Simulation summary

NbC/AlN/GaN heterostructure under +0% strain with an 11-monolayer barrier and In in channel monolayer 5 | LDA (remark: planes in order from the GaN) | sheet concentration N$_{s}$: 21.0 10¹²/cm² | ⟨Φ$_{B}$⟩: 2.13 eV | smallest out-of-plane buckling of a nitride atomic layer: 0.55 Å | 2D electron gas depth: 9.49 Å | energy spacing of the quantised sub-bands: 0.862 eV
Ti-capped nitride stack on GaN (cation planes 3 × Al, Ga, 2 × Al, Ga, Al) strained by −2.4% with channel plane no. 4 containing In | PBE (remark: planes in order from the GaN) | sheet concentration N$_{s}$: 13.6 10¹²/cm² | ⟨Φ$_{B}$⟩: 1.46 eV | 2D electron gas depth: 8.22 Å | energy spacing of the quantised sub-bands: 1.18 eV
TiC/10 ML AlN/GaN under −2% strain with In in channel plane 2 | LDA (remark: planes in order from the GaN) | sheet concentration N$_{s}$: 7.33 10¹²/cm² | ⟨Φ$_{B}$⟩: 2.47 eV | smallest out-of-plane buckling of a nitride atomic layer: 0.58 Å | 2D electron gas depth: 3.53 Å | energy spacing of the quantised sub-bands: 1.02 eV
TiN-gated GaN with a 10-monolayer nitride barrier (layer sequence 9×Al, 1×Ga) and In in channel monolayer 4 at strain ε = +0.3% | PBE (remark: planes in order from the GaN) | sheet concentration N$_{s}$: 22.4 10¹²/cm² | ⟨Φ$_{B}$⟩: 1.76 eV | smallest out-of-plane buckling of a nitride atomic layer: 0.57 Å | 2D electron gas depth: 7.86 Å | energy spacing of the quantised sub-bands: 0.974 eV